| Formula | Space group | Theory | Elastic constant C13 [GPa] | Elastic constant C33 [GPa] | Elastic constant C44 [GPa] | Poisson's ratio (Hill average) | Longitudinal speed of sound in a polycrystal [km/s] | Transverse speed of sound in a polycrystal [km/s] |
|---|---|---|---|---|---|---|---|---|
| HfIr | No. 123 | GAM | 181.0 | 270.9 | 104.8 | 0.331 | 4.097 | 2.059 |